an O vacancy near the interface of La-doped HfO2/SiO2 on Si(001), 1.0 Å into the amorphous HfO2 from interface 2, the first interface of SiO2 with HfO2, total charge +1, reaction: H in the O vacancy → the vacancy + H on a nearby anion; r2SCAN + transition-state theory with a kT/h prefactor (remark: one path at one site in one model; not checked against measurements); log10(k_forward [s⁻¹]), ZPE included, at 125 °C: -5.6; log10(k_forward [s⁻¹]), ZPE included, at 400 °C: 2.2; log10(k_rev/s⁻¹) with zero-point energy correction at 125 °C: 8.0; log10(k_rev/s⁻¹) with zero-point energy correction at 400 °C: 10.3
missing O atom near the interface of a SiO₂ film on Si(110), 0.1 Å into the Si from interface 1, total charge 0, reaction: Si-Si + H2 → Si-H + H-Si; HISS + transition-state theory with a kT/h prefactor (remark: one path at one site in one model; not checked against measurements); log10(k_forward [s⁻¹]), ZPE included, at 125 °C: -16.9; log10(k_forward [s⁻¹]), ZPE included, at 400 °C: -4.5; log10(k_rev/s⁻¹) with zero-point energy correction at 125 °C: -20.1; log10(k_rev/s⁻¹) with zero-point energy correction at 400 °C: -6.4